Calculations on the neutral Se vacancy in alpha-GeSe with r2SCAN+D4 yield a total magnetic moment change ΔM upon vacancy formation of 0.00 μ_B.
With r2SCAN, we obtain for Be3WN4 in Pnma a computed Eg (direct) of 3.43 eV and a computed Eg (with SOC) of 3.24 eV.
Calculations on ZnIn2SnN4 in I-4 with r2SCAN+rVV10 yield a volume per atom of 14 Å^3/atom.
Calculations on AlSnTaO6 in P4_2nm with HSE06 yield a computed band gap Eg of 4.0 eV.
Calculations on LaSn in I41/amd with r2SCAN yield a shear modulus of 23 GPa and a tensile modulus of 61 GPa.
Calculations on Lu2HgSe2S2 in R-3m with HSE06 yield a computed Eg (direct) of 2.41 eV and a computed Eg (with SOC) of 1.93 eV.
With r2SCAN+rVV10, we obtain for Sr24YSi7O8 in Pm (remark: the magnetic order is undecided) a largest atomic magnetic moment of 1.13 μ_B, a magnetic polarization J of 0.06 T and an absolute DOS spin polarization at EF of 69 %.
With G0W0 with spin-orbit coupling, we obtain for Mg3Cd3Te2Se4 in P-4m2 a computed band gap Eg of 2.4 eV.